{"formula": "Cl elimination from cyclo[CH(SiCl3)CHCHCHCH]* to give cyclo[CH(SiCl2)CHCHCHCH]* + Cl* on the Si-terminated (112) face of tetragonal MoSi2", "xc": "rev-vdW-DF2", "length of the breaking Si-Cl bond in the transition state [Å]": 2.53, "magnitude of the TS imaginary frequency with the slab atoms held fixed [cm⁻¹]": 162, "net atomic Bader charges summed over the adsorbate in the transition state [e]": -0.80, "zero-point vibrational energy correction to the forward reaction barrier [eV]": -0.06}
{"formula": "IrSi(011) surface reaction cyclo[CH(SiCl2)CHCHCHCH]* → cyclo[CH(SiCl)CHCHCHCH]* + Cl* (silicon termination, unit cell with b < a < c)", "xc": "rev-vdW-DF2", "length of the breaking Si-Cl bond in the transition state [Å]": 2.85, "magnitude of the TS imaginary frequency with the slab atoms held fixed [cm⁻¹]": 58, "net atomic Bader charges summed over the adsorbate in the transition state [e]": -1.18, "zero-point vibrational energy correction to the forward reaction barrier [eV]": -0.03}
{"formula": "dissociation of adsorbed SiCl(CH3)2 into adsorbed Si(CH3)2 and Cl on Cu(111)", "xc": "rev-vdW-DF2", "length of the breaking Si-Cl bond in the transition state [Å]": 2.94, "magnitude of the TS imaginary frequency with the slab atoms held fixed [cm⁻¹]": 56, "net atomic Bader charges summed over the adsorbate in the transition state [e]": -0.19, "zero-point vibrational energy correction to the forward reaction barrier [eV]": -0.04}
{"formula": "the reaction SiClF2* → SiF2* + Cl* on Si/Ti-terminated C54-TiSi2(131) (axes a < b < c)", "xc": "rev-vdW-DF2", "length of the breaking Si-Cl bond in the transition state [Å]": 2.53, "magnitude of the TS imaginary frequency with the slab atoms held fixed [cm⁻¹]": 24, "net atomic Bader charges summed over the adsorbate in the transition state [e]": -0.76, "zero-point vibrational energy correction to the forward reaction barrier [eV]": 0.00}